When Ba3 Ce1 S7 in No. 44 is calculated with r2SCAN+rVV10, the a-axis hole effective mass is 1.5 m_e, the hole mass along the b-axis is 1.8 m_e and the mh* (∥ c) is 9.6 m_e.

When Ca10AlTi8TaSi10O50 in P-1 is calculated with r2SCAN, the hole eff. mass (12° from [110]) is 1.9 m_e and the hole eff. mass (8° from [1−10]) is 3.6 m_e.

We ran r2SCAN on Cs1 H2 N1 in No. 1 and found that its hole eff. mass (4° from [1−1−1]) is 0.93 m_e, its hole eff. mass (7° from [11−1]) is 6.7 m_e and its hole eff. mass (10° from [101]) is 14 m_e.

When As2 Na8 Te1 in No. 71 is calculated with r2SCAN+rVV10, the a-axis hole effective mass is 0.32 m_e, the hole mass along the b-axis is 2.2 m_e and the mh* (∥ c) is 9.7 m_e.

When Li5BiO5 in C2/m is calculated with r2SCAN, the valence-band hole effective mass at an angle of 2° to c is 0.61 m_e, the effective hole mass along a direction tilted 2° from the normal to the b–c plane is 2.5 m_e and the hole mass along the b-axis is 5.0 m_e.

When RbTl3Np2Se6 in C2/m is calculated with r2SCAN+rVV10, the effective hole mass along a direction tilted 14° from the normal to the b–c plane is 2.6 m_e and the hole effective mass perpendicular to that direction is 1.1 m_e.

We ran r2SCAN on TlCrO4F in C2/m and found that its hole mass along the b-axis is 3.4 m_e, its effective mass of holes in the [10−1] direction is 6.6 m_e and its effective mass of holes in the [101] direction is 9.2 m_e.

When F2 O3 Te2 in No. 2 is calculated with r2SCAN+rVV10, the effective mass of holes at 31° to the ac-plane normal is 0.95 m_e, the valence-band hole effective mass at an angle of 7° to c is 2.6 m_e and the hole mass 35° off the a-axis is 4.4 m_e.

We ran r2SCAN on Ag6 Cl1 F5 in No. 12 and found that its hole eff. mass (5° from [10−1]) is 0.77 m_e, its hole mass along the b-axis is 2.9 m_e and its hole eff. mass (14° from [101]) is 3.3 m_e.

When Cs1 Cu1 S3 in No. 15 is calculated with r2SCAN+rVV10, the hole eff. mass (2° from [101]) is 0.69 m_e, the hole eff. mass (9° from [10−1]) is 1.1 m_e and the hole mass along the b-axis is 4.9 m_e.

We ran r2SCAN on KAg2GaF6 in P21/c and found that its hole mass along the b-axis is 5.7 m_e, its effective hole mass along a direction tilted 7° from the normal to the b–c plane is 9.3 m_e and its valence-band hole effective mass at an angle of 7° to c is 40 m_e.

We ran r2SCAN+rVV10 on C16H14Br2N2O2 in No. 14 and found that its mh at 27° to the (001) plane normal is 3.1 m_e, its hole mass along the b-axis is 6.7 m_e and its hole eff. mass (2° from [10−1]) is 14 m_e.